DFT results

At the PBEsol level, a CaNi4Si2(101) slab [#140] (slab thickness = 12.7 Å) shows an E_surf of 1.82 J/m^2.
According to PET-OMAD-S (machine-learned potential), an Ag7Cu(110) slab [#123] (slab thickness = 6.1 Å) has an E_surf of 1.20 J/m^2.
At the r2SCAN level, a K6AsBi(11-20) slab [#187] (slab thickness = 8.9 Å) shows an E_surf of 0.30 J/m^2.
At the r2SCAN level, Pt substituting for Ag (next to 4 Ag and 8 Au) in Au2Ag3 [I4/mmm] (1 in 15) shows an average DOS within approximately ±0.4 eV of the Fermi level of 0.252 states/eV per atom.
At the r2SCAN level, MgLaYAg [P4mm] shows an a of 3.794 Å and a lattice constant c of 7.619 Å.
According to r2SCAN, a barium hexafluorostannate(001) slab [#225] (slab thickness = 4.5 Å) has an electron affinity of 2.42 eV.
According to r2SCAN, PuReB2 [#62] has an average DOS within approximately ±0.4 eV of the Fermi level of 0.743 states/eV per atom and a largest on-site spin moment of 4.497 μB.
At the PBEsol level, a neutral N vacancy (next to 2 Hf and 4 Zr) in Hf2Zr5NbN8 [P2/m] (32-atom cell) shows an average DOS within approximately ±0.4 eV of the Fermi level of 0.339 states/eV per atom.
At the HISS level, Au replacing Rh (next to 5 Rh and 7 Ru) in Ru5Rh7 [#10] (1 in every 14 substituted) shows an average DOS within approximately ±0.4 eV of the Fermi level of 0.693 states/eV per atom.
According to PBEsol, P replacing O (site 3 of 3) in brownmillerite-type C2A (1 in every 20 substituted) has a net μ_spin per cell of 1 μB and a largest on-site spin moment of 0.354 μB.
According to r2SCAN+D3(BJ), O replacing N in Sc2TiSnN [#123] (1 in every 6 substituted) has a substitution energy of -1.62 eV.
According to PBEsol, Ag2Ga2TeSe3 [P1] has a calculated band gap E_g of 0.00 eV.
According to r2SCAN+rVV10, TiSiC2 [#186] has a calculated largest gap near E_F of 1.191 eV and a calculated HOMO-LUMO gap of 1.191 eV.
According to mTASK, a 2D form of AsSeCl [#156] (1-layer slab) (remark: doubtful) has a valence band maximum below the vacuum level of 5.67 eV.
According to LDA, a uranium dibismuthide(100) slab [#129] (slab thickness = 11.0 Å) (remark: not the ground state) has a net magnetization of 0.63 Bohr magnetons per atom.
According to r2SCAN, Ca3NiMnO6 [#167] (remark: not the ground state) has a median optical transition energy of 6.902 eV.
According to HSEsol, the (110) surface of MnCoGa [I4mm] (10.4 Å film) (remark: doubtful: the run may have ended in a false, metastable or unconverged electronic or spin state) has a net magnetization of 1.67 Bohr magnetons per atom.
At the PET-OMat-S (machine-learned potential) level, Hf4Pt2NiPdGe4 [Cm] shows a shear modulus (VRH average) of 60.37 GPa, a modulus of elasticity (Hill average) of 158.4 GPa, a highest phonon frequency at q = 0 for the cell used in the calculation of 220.5 cm⁻¹, a Hf2PtNiGe2–Hf2PtPdGe2 mixing energy (R3m endmembers as reference) of 1.018 meV per atom, a polycrystalline Poisson's ratio ν (Hill average) of 0.312 and a polycrystalline longitudinal sound velocity of 4.391 km/s.
According to SevenNet-l3i5+D3(BJ) (machine-learned potential), Ca6Sn2O [#225] has a shear modulus (VRH average) of 26.29 GPa, a modulus of elasticity (Hill average) of 65.35 GPa, a C11 of 69.15 GPa, a C12 of 28.89 GPa, a C44 of 31.44 GPa and a polycrystalline Poisson's ratio ν (Hill average) of 0.243.
According to PET-MAD-S 1.6+D3(BJ) (machine-learned potential), Hf3Pt2Se10 [C2/m] has an incompressibility of 31 GPa.
At the optPBE-vdW level, MnNi6In [P4/mmm] shows a net magnetization of 0.65 Bohr magnetons per atom.
At the r2SCANh level, BaCaMgMoO6 [#216] (remark: doubtful: the cell and its end members may not have kept one structure) shows a Ba2MgMoO6–Ca2MgMoO6 mixing energy (Fm-3m endmembers as reference) of 19.90 meV per atom.
According to HISS, a Sr3YZn4(110) slab [#123] (slab thickness = 10.6 Å) has a calculated band gap E_g of 0.00 eV.
According to v2-sregTM, L21 Rh2CuSn has an average DOS within approximately ±0.2 eV of the Fermi level of 0.392 states/eV per atom and an average electron speed at the Fermi level of 5.185 10⁵ m/s.
At the r2SCAN level, C replacing Ge (site 1 of 3) in ordered Ge0.75Si0.25 [#51] (1 in every 24 substituted) shows a substitution energy of 2.23 eV.
At the vdW-DF-cx+SOC level, a PuNiC2(010) slab [#38] (slab thickness = 4.5 Å) shows a net magnetization of 1.24 Bohr magnetons per atom.
At the HSE06 level, a neutral vacant I site (2-fold site) in RbMnI3 [#2] (30-atom cell, chemical potentials of the pure elements) (remark: doubtful: it includes the strain energy of another functional's geometry) shows a ΔE_f of 3.00 eV.
According to r2SCAN, a Ru6Al5P(001) slab [#71] (slab thickness = 12.5 Å) has an average DOS within approximately ±0.2 eV of the Fermi level of 0.747 states/eV per atom.
At the HSE06 level, a CsBC2F8(010) slab [#11] (slab thickness = 3.8 Å) shows a valence band maximum below the vacuum level of 8.26 eV.
According to optB88-vdW, ZrMn6GaGe5 [#187] has an average DOS within approximately ±0.4 eV of the Fermi level of 0.634 states/eV per atom, a spin polarization near E_F of 21.34 % and a largest on-site spin moment of 2.044 μB.
At the rev-vdW-DF2 level, a HfVGe(100) slab [#129] (slab thickness = 11.0 Å) shows an average DOS within approximately ±0.2 eV of the Fermi level of 0.760 states/eV per atom.
According to optB88-vdW, a SrAuAg(110) slab [#62] (slab thickness = 4.0 Å) has a calculated band gap E_g of 0.00 eV.